[RPBE] N diffusion along the Σ11 (113)[1-10] symmetric tilt grain boundary in bcc Mo (remark: the same calculation in r2SCAN missed its lab check): barrier to interstitial diffusion of N along [1-10] = 1.16 eV, barrier to interstitial diffusion of N along [33-2] = 2.98 eV